With r2SCAN meta-GGA, we obtain for PdFe$_7$Se$_{16}$ (R$\bar{3}$) a magnetic moment per atom of 0.07 μB per atom. With r2SCAN+rVV10, we obtain for CuCsO (I4/mmm) a magnetic moment per atom of 0.00 μB per atom. With r2SCAN meta-GGA, we obtain for Ge2OsSi21O48 (P1) a magnetic moment per atom of 0.00 μB per atom. With r2SCAN meta-GGA, we obtain for Zn$_2$Ca$_6$O (P2$_1$/c) (remark: the magnetic order is undecided) a magnetic moment per atom of 0.01 μB per atom. With HSE06+D3, we obtain for MgC$_2$S$_2$O$_6$F$_6$ (R$\bar{3}$) a magnetic moment per atom of 0.00 μB per atom. Calculations on BiSc$_2$Te (R$\bar{3}$m) with r2SCAN+rVV10 yield a magnetic moment per atom of 0.00 μB per atom. With r2SCANh, we obtain for Pb16Ti7SnO32 (Cm) a magnetic moment per atom of 0.00 μB per atom. With r2SCAN+rVV10, we obtain for Sn$_3$LiSe$_4$ (I4/mmm) a magnetic moment per atom of 0.00 μB per atom. With r2SCAN+rVV10, we obtain for olivine-type ZnLi$_2$I$_4$ a magnetic moment per atom of 0.00 μB per atom. With r2SCAN meta-GGA, we obtain for Th$_5$CoSe$_4$ (I4/m) a magnetic moment per atom of 0.04 μB per atom. Calculations on AuLaAs$_2$ (Fmm2) with r2SCAN meta-GGA yield a magnetic moment per atom of 0.00 μB per atom. With r2SCAN meta-GGA, we obtain for Nb$_{32}$Mg$_{15}$CaO$_{96}$ (C2) a magnetic moment per atom of 0.00 μB per atom. Calculations on In$_2$Ag$_2$TeSe$_3$ (C2) with r2SCAN+rVV10 yield a magnetic moment per atom of 0.00 μB per atom. With r2SCAN+rVV10, we obtain for SnNi$_4$Sb$_{12}$ (Im$\bar{3}$) a magnetic moment per atom of 0.00 μB per atom. Calculations on bcc La with r2SCAN meta-GGA yield a magnetic moment per atom of 0.56 μB per atom. With r2SCAN+rVV10, we obtain for kesterite-type ZnCu$_2$GeS$_4$ a magnetic moment per atom of 0.00 μB per atom.